At the r²SCAN level, orthorhombic Al4BSb2As3 (#44) (remark: doubtful: it includes the strain energy of another functional's geometry) shows a mixing energy relative to Al4BSb5 and Al4BAs5 in the Imm2 structure of 37.83 meV atom⁻¹.